Computed values

| formula | space group | case | functional | remark | ω_max(Γ) [cm^-1] |
|---|---|---|---|---|---|
| Ruddlesden-Popper Rb₃Cd₂Cl₇ | - | - | HISS+SOC | without LO-TO splitting | 242 |
| RbBrF₂ | R3̄m, #166 | - | vdW-DF3-opt1 | without LO-TO splitting | 452 |
| LaCdSi | I4₁md, #109 | - | DFT (PBEsol) | without LO-TO splitting | 314 |
| Mg3Hg3Se2S4 | Cm | on the lattice of Cd3Hg3Se2S4 | r2SCAN meta-GGA | without LO-TO splitting | 321 |
| ScMnCuPt | F4̄3m, #216 | - | HSE06 hybrid DFT | without LO-TO splitting | 244 |
| Heusler TiCo₂Al | - | +2.4% biaxial strain in the (001) plane | r2SCAN meta-GGA | without LO-TO splitting | 360 |
| LaPdZnSi2 | I-4m2 | on the lattice of LaPdZnGe2 | r2SCAN meta-GGA | without LO-TO splitting | 329 |
| Sr₂IrCuN₂ | Pmmm, #47 | on the lattice of Ca2IrCuN2 | DFT (PBEsol) | without LO-TO splitting | 948 |
| Ta₂Hf₃VC₃ | P3m1, #156 | - | PET-OMAD-S (machine-learned potential) | without LO-TO splitting | 674 |
| MgSc₂Hf | P4/mmm, #123 | - | DFT (PBEsol) | without LO-TO splitting | 242 |
| ZrV₂S₄Se₂ | P3̄m1, #164 | -2.25% biaxial strain in the (0001) plane, other dimensions held | r2SCAN+rVV10 | without LO-TO splitting | 398 |
| Sc6In2O | Fm-3m | - | PET-OMAD-S (machine-learned potential) | without LO-TO splitting | 410 |